Computed values

Mg-Ag-Ga compound Mg5Ag2Ga12 (C2/m); r2SCAN; field gradient Vzz (Ag) -2.07 ×10²¹ V/m²; field gradient's asymmetry (Ag) 0.05
Sr-Pd-Zn compound SrPdZn (P63/mmc); r2SCAN; electrons per atom (filled shells, Pd 4d) 9.7; band centre from the Fermi level (filled shells, Pd 4d) -2.96 eV; electrons per atom (filled shells, Zn 3d) 10; band centre from the Fermi level (filled shells, Zn 3d) -7.44 eV
cesium lithium lead chloride (CsLiPbCl6) (P312); r2SCAN+SOC; r2SCAN gap with the coupling 2.16 eV
La-Ga-Bi compound LaGa2Bi (P4/mmm); r2SCAN+rVV10 (remark: metallic, and in good metals electrons carry most of the heat); bulk over shear modulus 1.61; longitudinal sound speed 3.67 km/s; transverse sound speed 2.14 km/s; mean sound speed 2.37 km/s; Debye temperature 242 K; minimum lattice thermal conductivity 0.52 W/(m K)
potassium yttrium zinc telluride (KYZnTe3) (Cmcm); r2SCAN+SOC; valence spin splitting 0.00 meV; valence spin splitting coefficient α 0.00 eV Å; conduction spin splitting 0.00 meV; conduction spin splitting coefficient α 0.00 eV Å
VI2Br (Amm2); r2SCAN+U+rVV10; calculated least direct gap 0.89 eV; calculated band gap with spin-orbit coupling 0.70 eV
ordered Zr0.5Ti0.5S2 (P-3m1); HSE06; calculated band gap 1.1 eV
cesium vanadium chloride (Cs3VCl7) (P4/mbm); r2SCAN+U+rVV10 shifted to the HSE06 gap; refractive index at long wavelengths 1.85; electronic permittivity 3.42; refractive index at 589 nm 2.01; birefringence at long wavelengths 0.005; birefringence at 589 nm 0.014; onset of direct absorption at 1 per μm 2.18 eV
C12H12Br2CuN2O3 (P-1); r2SCAN+rVV10; calculated least direct gap 1.81 eV
cesium tetrahydroborate (P42/nmc); HSE06; calculated band gap 6.9 eV
BaCa2CoF8 (P2/m); r2SCAN+U shifted to the HSE06 gap; onset of direct absorption at 1 per μm 6.46 eV; calculated onset above band gap 0.87 eV; onset of direct absorption at 10 per μm 8.63 eV; direct absorption at 589 nm 0.00 per μm; efficiency of an ideal solar cell 0.5 μm thick by direct absorption 0.0 %
sodium yttrium indium oxide (Na2YInO4) (P2/m); r2SCAN shifted to the HSE06 gap; onset of direct absorption at 1 per μm 4.24 eV; calculated onset above band gap 0.13 eV; onset of direct absorption at 10 per μm 5.11 eV; direct absorption at 589 nm 0.00 per μm; efficiency of an ideal solar cell 0.5 μm thick by direct absorption 0.0 %
UNp2O6 (Immm); r2SCAN; energy of formation -3.7 eV/atom
MoEuO4Cl (P-1); r2SCAN; electrons per atom (filled shells, Eu 5d) 1.1; band centre from the valence band top (filled shells, Eu 5d) -2.86 eV; electrons per atom (filled shells, Eu 4f) 6.2; band centre from the valence band top (filled shells, Eu 4f) -1.01 eV; electrons per atom (filled shells, Mo 4d) 3.4; band centre from the valence band top (filled shells, Mo 4d) -4.26 eV
barium ruthenium tantalum oxide (Ba3Ru2TaO9) (P63/mmc); r2SCAN; field gradient Vzz (Ru) 14.9 ×10²¹ V/m²; field gradient's asymmetry (Ru) 0.00; quadrupole coupling size (Ru) 166 MHz; highest NQR line (Ru) 49.9 MHz; field gradient Vzz (Ta) 3.78 ×10²¹ V/m²; field gradient's asymmetry (Ta) 0.00
sodium dysprosium yttrium sulfide (Na2DyYS4) (P2/m); r2SCAN (remark: 4f levels left out); energy above hull 0.0 meV/atom; density 3.91 g/cm³
Er-Au compound Er2Au (Pnma); r2SCAN; unscreened plasma energy of free electrons 2.47 eV; least unscreened plasma energy over polarisations 2.26 eV; lowest plasmon 13.67 eV; plasmonic quality −ε1/ε2 at 633 nm 0.03; sunlight absorbed by an opaque piece 47 %; daylight through a 10 nm film 28 %
sodium thallium nickel fluoride (NaTlNiF6) (P-31c); r2SCAN+U; electrons per atom (filled shells, F 2p) 5.7; band centre from the valence band top (filled shells, F 2p) -2.51 eV
Ba8As5At (I-4); r2SCAN+rVV10; energy above hull 0.0 meV/atom; density 5.50 g/cm³; formation energy with spin-orbit coupling -1.446 eV/atom
MnTl2SiS4 (C2/c); r2SCAN+rVV10; mean electron mass 1.40 m_e
CuSc2B4O10 (P21/c); r2SCAN; elastic constant (C46) 7.8 GPa
ruthenium aluminum germanide (Ru2AlGe) (P4/mmm); r2SCAN; energy of formation -0.5 eV/atom
C8H10N4O4 (P-1); r2SCAN+rVV10; distance to the next valence band 0.00 eV
Sc-Pd-Ga compound ScPdGa (Pnma); r2SCAN; states at the Fermi level per eV per atom of its element (Sc 3d) 0.60; states at the Fermi level per eV per atom of its element (Pd 4d) 0.17; states at the Fermi level per eV per atom of its element (Ga 4s) 0.031; states at the Fermi level per eV per atom of its element (Ga 4p) 0.46
nickel vanadium oxide (NiV3O8) (C2); r2SCAN+U; elastic constant (C11) 23.1 GPa; elastic constant (C12) -0.6 GPa; elastic constant (C13) -5.9 GPa; elastic constant (C22) 8.9 GPa; elastic constant (C23) -3.7 GPa; elastic constant (C33) 9.3 GPa
Ca-Ir-Ga compound CaIr3Ga4 (P4/mmm); r2SCAN; states at Fermi level with spin-orbit coupling 0.45 per eV per atom
Ba2SrSb2 (P4/mbm); r2SCAN+rVV10; interband ε2 (3 eV) 11; interband ε2 (5 eV) 6.7
hexagonal BiRb3; r2SCAN+rVV10; mean Bader basin volume (Rb) 36.9 Å³; mean Bader basin volume (Bi) 85.6 Å³
AuGeP2O8 (C2/m); r2SCAN; volume 12 Å³/atom
niobium iron boride (Nb7Fe3B8) (P6/mmm); r2SCAN; mean interband ε2 from 800 to 2500 nm 43
rubidium barium copper chloride (RbBaCuCl4) (P21/m); r2SCAN+rVV10; calculated least direct gap 3.13 eV
lanthanum cerium actinium nitride (LaCe2AcN4) (P2/m); r2SCAN; energy of formation -1.5 eV/atom